Simulation summary

HSE gives cubic BaTiO3 (Pm-3m) a theoretical lowest direct bandgap of 3.226 eV. When it is measured, the band gap is 3.41 eV (thermal gap from high-temperature equilibrium conductivity (above 600 C), conductivity minimum vs PO2).

GGA-PBEsol predicts that InGaPAs (Cm) (-2.25% (001) biaxial strain, out-of-plane dimension fixed) has a theoretical lowest direct bandgap of 0.287 eV.

DFT-LDA gives GaScO<sub>3</sub> (C2/m) (with the lattice vectors of GaAlO<sub>3</sub>) a theoretical lowest direct bandgap of 3.817 eV.

GGA-PBE predicts that CdMgS<sub>2</sub> (Cm) has a theoretical lowest direct bandgap of 2.135 eV.

GGA-PBEsol predicts that In5Sc3N8 (P222) has a theoretical lowest direct bandgap of 1.295 eV.

PBE0 gives W2SeTe3 (P3m1) a theoretical lowest direct bandgap of 2.005 eV.

HSE06@PBE gives ZrS<sub>3</sub> (P2<sub>1</sub>/m) (+2% (001) biaxial strain, out-of-plane dimension fixed) a theoretical lowest direct bandgap of 2.285 eV. In the lab, unstrained ZrS3 (ZrSe3 type, P21/m) shows a smallest direct gap of 2.57 eV (single crystal, E perpendicular to b, optical absorption).

GGA-PBE predicts that K2PbSnBr6 (P4/mmm) (at 0.5 GPa) has a theoretical lowest direct bandgap of 0.928 eV.